Simulation summary

a free-standing (-111) film of 5 cation layers cut from monoclinic (P21/c) Hf0.5Zr0.5O2, Hf and Zr in alternate planes, 1×2 cell, bare by r2SCAN+rVV10 (remark: not checked against measurements) -> mean Bader charge of the cations in cation layer 1, counted inward from the surface and averaged over the two faces 2.63 e, mean Bader charge of the cations in cation layer 2, counted inward from the surface and averaged over the two faces 2.67 e, mean Bader charge of the cations in cation layer 3, counted inward from the surface and averaged over the two faces 2.67 e
unsupported (001) nanosheet comprising 6 cationic layers of m-HfO₂ (P21/c), each face with 1 O exchanged for NH per 26 Å² by r2SCAN+rVV10 (remark: not checked against measurements) -> mean Bader charge of the cations in cation layer 1, counted inward from the surface and averaged over the two faces 2.55 e, mean Bader charge of the cations in cation layer 2, counted inward from the surface and averaged over the two faces 2.65 e, mean Bader charge of the cations in cation layer 3, counted inward from the surface and averaged over the two faces 2.65 e
unsupported 6-cation-layer ZrO₂ (100) slab cleaved from the antipolar Pbca phase, top and bottom surfaces each with 2 HF added per 27 Å², Miller indices of the 10.1 × 5.3 × 5.1 Å cell by r2SCAN+rVV10 (remark: not checked against measurements) -> mean Bader charge of the cations in cation layer 1, counted inward from the surface and averaged over the two faces 2.72 e, mean Bader charge of the cations in cation layer 2, counted inward from the surface and averaged over the two faces 2.68 e, mean Bader charge of the cations in cation layer 3, counted inward from the surface and averaged over the two faces 2.68 e